crystal  system  functional  remark  Hf 4f7/2 binding energy (referenced to the vacuum level of the adsorbate-free surface, calibrated to one measured line) [eV]
surface-hydroxylated m-HfO₂(1̄11) (2.3 OH_t and 2.3 OH_br per nm²)  surface Hf atom (bonded to 6 O, and to S of the adsorbate; 1.8 Å below the adsorbate-free surface's top heavy atom) beside intact adsorbed HexSH, areal coverage of 0.76 per square nanometer  PBEsol ΔSCF on r2SCAN+rVV10 geometries  its lab check passed, but had no case like this; its calibration, in a metal, may not carry over; less sure for a transition metal in a compound  21.04